{"compound": "single C adatom on clean InP(110)", "method": "r2SCAN+rVV10", "remark": "not checked against measurements; the adatom is only metastable, as it can enter the surface; a lower site may have been missed; the adatom is metastable, as it's lower once it enters or rearranges the surface", "E_b of the adatom relative to the free atom (negative = bound) [eV]": -3.978}
{"compound": "amorphous ternary oxide containing indium and zinc in a mole ratio of 1 to 3", "system": "Zn atom (bonded to 3 O; to 4 O without the defect; 2.13 Å from the defect) at an O vacancy with one H 4.1 Å away (charge -1; as H on metal; the missing O was bonded to 1 In and 3 Zn; the metals nearest to the vacant site are In at 1.4 Å, Zn at 1.8 Å, Zn at 2.1 Å, Zn at 2.7 Å and Zn at 3.3 Å)", "method": "DFT (r2SCAN)", "remark": "not checked against measurements; a learned potential made the glass; it may ionize in a larger cell; metals trap two of the electrons, and in HSE06 such forms are almost never as stable as charge +1; without the cell's charged background, about 0.2 eV higher per unit of positive charge; with the core hole its sign may differ", "initial-state Zn 1s core-level binding energy shift relative to the Zn average in the defect-free film [eV]": 0.42, "initial-state contribution to the Zn 1s binding energy shift, referenced to the same atom with no defect present [eV]": 0.81}
{"compound": "a 4-atom Ru cluster on bare GaN(10-10)", "system": "lowest form found, unreacted with the surface", "method": "HSE06+D3(BJ)//r2SCAN+rVV10", "remark": "the same calculation in r2SCAN+rVV10 missed its lab check; the intact adatom is only metastable; a larger cell may hold a lower, longer shape; its magnetic state differs between methods", "average adatom–adatom binding energy per atom of the cluster, isolated-adatom reference (positive = attractive) [eV]": 1.08}
{"compound": "an O vacancy near the interface of amorphous Y2O3 on amorphous SiO2", "system": "1.7 Å into the amorphous Y2O3 from interface 1, at a site bonded to 4 Y", "method": "HISS", "remark": "one site in one model; not converged with the cell's size; a lower structure may be missing; the same calculation in HSE06 missed its lab check", "effective correlation energy U_eff at charge state +1 [eV]": -0.57}
{"compound": "one In atom filling a single Si vacancy 3.8 Å beneath the Co/Si-terminated (110) facet of CoSi₂", "method": "BEEF-vdW on rescaled rev-vdW-DF2 geometries", "remark": "the same calculation in rev-vdW-DF2 missed its lab check on pure metals", "substitutional incorporation energy (In source: gaseous InH₃ minus 3/2 H₂, Si sink: crystalline Si) [eV]": -0.02}
{"compound": "gas-phase dissociative electron attachment e⁻ + CoCp(C2H4) → Co(C2H4) + Cp⁻", "method": "CCSD(T)//ωB97X-D3(BJ)", "remark": "not checked against measurements; spin-contaminated; a ground state's spin is unsure", "0 K thermochemical limit for the reaction [eV]": 2.50}
{"compound": "monoclinic zirconia", "space_group": "P2₁/c", "system": "niobium substitutional on zirconium complexed with a nitrogen substitutional on oxygen (Nb_{Zr}–N_{O}), charge -1, spin 1/2, on the O site with 4 Zr at a mean 2.21 Å, about C1 symmetry, nucleus: O with 3 Zr at 2.16 to 2.26 Å and 1 Nb at 2.20 Å, 2.2 Å from the atom with the most spin", "method": "DD-PBE0 on HSE06 geometries", "¹⁷O isotropic hyperfine coupling constant [MHz]": -0.19, "A_dip(¹⁷O) (A∥ = A_iso + 2A_dip) [MHz]": -3.76, "e²qQ/h for ¹⁷O [MHz]": -1.05, "site spin magnetisation (Voronoi-cell integration) [electrons]": 0.036}
{"compound": "first saddle point along the In–P bond-breaking path for In(OH)₂(H₂O)-PH₂ (InP cluster model) + H2O in the aqueous phase", "system": "no further explicit waters, etchant at 1 mol/L, hydrolysis; at this point: 2 H transfers", "method": "ωB97M-V/SMD//B3LYP-D4", "Wiberg bond index (WBI) for the In-P bond to the departing group": 0.70, "IAO-derived charge of the indium center [e]": 1.45, "leaving P atom charge (IAO) [e]": -0.07}
{"compound": "Ti", "space_group": "P63/mmc", "system": "Cl migration by the interstitial mechanism, at the highest saddle for diffusion within the (001) plane, Cl next to 6 Ti, host Ti displaced off the lattice sites", "method": "DFT (r2SCAN)", "shortest Cl-Ti interatomic distance [Å]": 2.23, "off-centre distance of chlorine from the closest ideal titanium site (vacated) [Å]": 1.44, "jump length of Cl [Å]": 1.41}
{"compound": "transition state of the gas-phase ligand exchange Pt(acac)2 + Al(CH3)2Cl → Pt(acac)Cl + Al(acac)(CH3)2", "system": "singlet path, step 1 of 2; acac: acetylacetonate", "method": "ωB97X-D3(BJ)", "imaginary-mode wavenumber (magnitude) [cm-1]": 153, "net Hirshfeld charge on the first reactant moiety [e]": 0.28}
{"compound": "the reaction Ir(EtCp)(cod)* → Ir(cyclo[C(CHCH3)CHCHCHCH])(cod)* + H* on Ir(211) precovered with 7.7 O per nm²", "system": "1.82 nm² cell, cod: 1,5-cyclooctadiene", "method": "harmonic transition-state theory on optB88-vdW//rev-vdW-DF2", "remark": "the same calculation in rev-vdW-DF2 missed its lab check on clean surfaces' barriers; any barrier to entering the layer is left out; may be too fast, as any rise to the separated fragments isn't counted", "log10 of the reactive uptake coefficient at 300 °C, excluding site blocking by the layer": 0.0}
{"compound": "gas-phase dissociation WOCl4(NCMe)⁻ (in loosely held pieces) → WCl4(NCMe)⁻ (rearranged) + O", "system": "NCMe: acetonitrile", "method": "ωB97M-V//ωB97X-D3(BJ)", "remark": "not checked against measurements; the ion may have a lower form", "ΔE_diss(0 K) [eV]": 6.93}
{"compound": "amorphous-phase ZnSnO₃", "system": "reaction Zn-O + NH3 → Zn-NH2 + H-O of one molecule with one Zn-O bond, at one 2.09 Å bond picked as typical, with the attacked Zn bonded to 4 O, and the leaving O to 2 Sn and 1 Zn at angles of 95° and 140° to the bond, with the molecule beside it, before it reacts", "method": "r2SCAN+rVV10", "remark": "a learned potential made the glass; other bonds change too", "leaving-group distance d(Zn–O_lg) at the attacked Zn [Å]": 3.27, "r(Zn_attacked–N_molecule) [Å]": 2.01, "distance between the attacking molecule's nitrogen and the transferring hydrogen [Å]": 1.04, "internuclear distance r from the migrating H to the leaving-group O [Å]": 1.63}
{"compound": "Cl diffusion along the coincidence interface of Cu(111) with β-Si3N4(0001)", "system": "matched at 9:1 surface cells, rotated by 0°, Si3N4 strained by -0.3% and -0.3%", "method": "RPBE", "remark": "the same calculation in r2SCAN missed its lab check; an idealized interface; may depend on the cell's width", "chlorine interstitial or interstitialcy migration barrier in the [1̄01] direction [eV]": 1.12, "chlorine interstitial or interstitialcy migration barrier in the [12̄1] direction [eV]": 1.12}
{"compound": "HfZrO4", "space_group": "P-1", "system": "interstitial K, an ordered alloy", "method": "G0W0@r2SCAN + r2SCAN relaxation energies", "remark": "a lower state may be missing; the host's gap may be too narrow; the carriers probably lie mostly on the host's atoms; not converged with the cell's size; not checked against measurements", "trap level E_t − E_v (0/+1) [eV]": 5.06}
{"compound": "fluorinated wurtzite ZnO(10-10), with 11.9 F per nm²", "system": "surface Zn atom (bonded to 2 F and O, and to C of the adsorbate; 1.2 Å below the adsorbate-free surface's top heavy atom) beside reacted AlMe2Cl (split into C2H6Al (on F, O and Zn) and Cl (on Zn)), coverage 0.75 per nm²", "method": "r2SCAN ΔSCF on r2SCAN+rVV10 geometries", "remark": "its lab check passed, but had no case like this; the surface is metastable, as it has a lower form; its calibration, in a metal, may not carry over; other products may be lower", "Zn 2p3/2 binding energy (referenced to the vacuum level of the adsorbate-free surface, calibrated to one measured line) [eV]": 1028.28}